Simulation summary

When rutile-structured GeO2(100) with a Fe(110) overlayer is calculated with r2SCAN+rVV10 with HSE06 band edges (remark: the interface didn't stay intact), the n-SBH is 0.44 eV.
We ran r2SCAN+rVV10 on ZrGe2(021) deposited on ZrOS(110) and found that its smallest cross-interface atomic separation is 2.08 Å and its interface dipole (ID) is 0.13 eV.
We ran r2SCAN+rVV10 on ZrSi(010) deposited on Mg3P2(100) and found that its smallest cross-interface atomic separation is 2.31 Å and its interface dipole (ID) is -0.04 eV.
When GaSb(100) on AlSb(100), coincidence cell 2 is calculated with r2SCAN+rVV10 (remark: this method missed its lab check), the Ec(GaSb) - Ec(AlSb) is -0.48 eV. When the interface of GaSb with AlSb is measured, the conduction band offset is 0.51 eV (in size, (100) face, AlSb on GaSb(100), photoemission).
When Ti3Al(20-21) deposited on RuAs2(010) is calculated with r2SCAN+rVV10, the smallest cross-interface atomic separation is 2.42 Å and the interface dipole (ID) is -0.90 eV.
When CoOs on an Al2O3 substrate is calculated with r2SCAN meta-GGA (remark: a learned potential made the glass), the electrode work function (WF) after interface cleavage is 4.796 eV and the rigid work of separation is 1.773 J/m².
We ran r2SCAN+rVV10 on Sm(0001) deposited on Ti3Al(0001) and found that its W_sep is 2.90 J/m², its smallest cross-interface atomic separation is 2.91 Å and its interfacial contact potential is -1.05 eV.
When the AlxGa1−xN (x = 0.5)/InxGa1−xN (x = 0.1875) heterojunction grown on GaN(0001) is calculated with HSE06 with spin–orbit coupling, the Ec(In0.1875Ga0.8125N) - Ec(Al0.5Ga0.5N) is -1.104 eV, the computed band gap Eg of Al0.5Ga0.5N is 4.121 eV and the computed band gap Eg of In0.1875Ga0.8125N is 2.385 eV.
When Fm-3m KBr(100) on I222 Ag2BaSnSe4(001) is calculated with r2SCAN+rVV10, the W_sep is 0.22 J/m², the smallest cross-interface atomic separation is 3.12 Å and the interface dipole (ID) is -1.02 eV.
When LaPt2 on AlN(0001) is calculated with r2SCAN meta-GGA, the interface energy E_int is 1.58 J/m².
When Ag2SiS3(001) deposited on Zr3GeO8(101) is calculated with r2SCAN+rVV10, the W_sep is 0.96 J/m², the smallest cross-interface atomic separation is 2.26 Å and the interface dipole (ID) is 0.82 eV.
When BeO(10−10) with an Al3Sc(111) overlayer is calculated with r2SCAN+rVV10, the interfacial separation is 2.40 Å.